DFT results

rev-vdW-DF2 predicts that metal–ligand bond cleavage on Rh(111) (Rh(cyclo[C(CHCH3)CHCHCHCH])(chd)* → Rh(chd)* + cyclo[C(CHCH3)CHCHCHCH]*) (chd: 1,3-cyclohexadiene) (remark: this method missed its lab check; the barrier may be far too high, as the path may not begin at the reactant's lowest pose; the saddle is mainly another motion than the bond's breaking) has an activation barrier from the adsorbed reactant of 0.67 eV.
rev-vdW-DF2 gives the dissociation of adsorbed SiI into adsorbed I and Si on the Co/Si-terminated CoSi(100) surface (remark: this method missed its lab check) an activation barrier from the adsorbed reactant of 0.19 eV.
optB88-vdW//rev-vdW-DF2 predicts that the reaction Ru(C2H5)Cp(CO)2* → Ru(C2H5)Cp(CO)* + CO* on Ru(0001) precovered with 7.5 H per nm² (in-plane cell area 1.59 nm²) (remark: the same calculation in rev-vdW-DF2 missed its lab check on clean surfaces' barriers) has an activation barrier from the adsorbed reactant of 0.00 eV, an energy of the transition state relative to the gas-phase reactant of -2.44 eV and an energy of the transition state less that on the clean surface, both relative to the gas of 0.15 eV.
r²SCAN+rVV10//rev-vdW-DF2 gives the reaction N2* → 2 N* on Al-terminated Al3Ti(110) (remark: the same calculation in rev-vdW-DF2 missed its lab check) an activation barrier from the adsorbed reactant of 0.32 eV and an energy of the transition state relative to the gas-phase reactant of -0.36 eV.
rev-vdW-DF2 predicts that the elementary step CHCHCCH* + * → C2H2* + CHC* on Mo(110) (remark: this method missed its lab check) has an activation barrier from the adsorbed reactant of 0.41 eV.
optB88-vdW//rev-vdW-DF2 predicts that the elementary step SiF3N(CH3)2* → N(CH3)2* + SiF3* over the Si termination of hexagonal MoSi2(10-11) (remark: the same calculation in rev-vdW-DF2 missed its lab check; the saddle is mainly another motion than the bond's breaking) has an activation barrier from the adsorbed reactant of 0.61 eV and an energy of the transition state relative to the gas-phase reactant of -0.03 eV.
RPBE//rev-vdW-DF2 predicts that the reaction Ir(CH2CHCHCH2)(Cp)* → Ir(cyclo[CCHCHCHCH])(CH2CHCHCH2)* + H* on Ir(211) (remark: the barrier may be far too high, as the path may not begin at the reactant's lowest pose; DFT didn't follow the whole path) has an activation barrier from the adsorbed reactant of 0.65 eV and an energy of the transition state relative to the gas-phase reactant of -1.19 eV.
rev-vdW-DF2 gives the reaction CHCN* → CH* + CN* on W(110) (remark: this method missed its lab check) an activation barrier from the adsorbed reactant of 0.35 eV.
optB88-vdW//rev-vdW-DF2 predicts that the reaction CH3F* → CH3* + F* on Si-terminated IrSi(011) (axes b < a < c) (remark: the same calculation in rev-vdW-DF2 missed its lab check; a structure isn't fully relaxed) has an activation barrier from the adsorbed reactant of 0.40 eV and an energy of the transition state relative to the gas-phase reactant of 0.05 eV.
r²SCAN+rVV10//rev-vdW-DF2 predicts that the elementary step cyclo[CCCHCHCH]* ⟶ CCHCHCHC* on the Al-terminated (110) facet of Al3Ta (remark: the same calculation in rev-vdW-DF2 missed its lab check) has an activation barrier from the adsorbed reactant of 0.81 eV.
r²SCAN+rVV10//rev-vdW-DF2 gives Ir(CH2CHCH2)(CO)* dissociation into Ir(CH2CHCH2)* and CO* on the Al/Ir-terminated IrAl(110) surface (remark: the same calculation in rev-vdW-DF2 missed its lab check) an activation barrier from the adsorbed reactant of 0.68 eV.
r²SCAN+rVV10//rev-vdW-DF2 predicts that cyclo[CH(SiI3)CHCHCHCH]* ⟶ cyclo[CH(SiI2)CHCHCHCH]* + I* on Mo3Si(110) with Si termination (remark: the same calculation in rev-vdW-DF2 missed its lab check) has an activation barrier from the adsorbed reactant of 0.41 eV and an energy of the transition state relative to the gas-phase reactant of -1.90 eV.